Compound & Symmetry & Case & Functional & Result \\
\hline
ordered Zr0.75Ti0.25O2 & Fmm2, #42 & N incorporated on the O sublattice (3-fold site), 1/16 substitution & r2SCAN & net spin magnetization integrated over the cell 1 μ_B \\
PtNiGe2 & P21/c, #14 & (010) facet, 5.9 Å thick & PBEsol & average DOS within approximately ±0.2 eV of the Fermi level 0.390 states/eV per atom \\
SnC & P63mc & Fe substituting for Sn (site 2 of 2), 1 in 16 & r2SCAN & largest local magnetic moment (spin contribution) 3.197 μ_B \\
SbOBr3 & C2/m, #12 & neutral Br vacancy (site 2 of 3), 30-atom supercell & LDA & average DOS within approximately ±0.4 eV of the Fermi level 0.528 states/eV per atom \\